formula; symmetry; case; functional; result
trigonal SnSi₃C₂Ge₂; P3m1; neutral Si-site vacancy (VSi) (site 6 of 6), 48-atom cell, from the pure elements; r2SCAN; E_form 1.87 eV
Sc3IrGa2Al3; -; (10-10) film, about 12 Å thick (on the ordered crystal's own axes), with In for the outermost Ga; LDA; vacuum work function 3.98 eV